Computed values

We ran r²SCAN+rVV10 on trigonal Ge2 Sn1 Te3 (space group P3m1) and found that its density is 6.23 g/cm³, its energy above competing phases is 28 meV/atom and its cohesive energy is 3.30 eV/atom.
When orthorhombic H4 P1 Pd7 V3 (space group Pmmm) is calculated with PBEsol, the net moment is 0.2 μB/atom.
We ran r2SCAN on hexagonal Na1 Sr4 (space group P6<sub>3</sub>/mmc) and found that its resistivity at 300 K of a square wire 8 nm wide in r2SCAN is 52.9 μΩ cm.
We ran r2SCAN on ZrNbO3(PO4) (space group P-3) and found that its volume is 18 Å³/atom.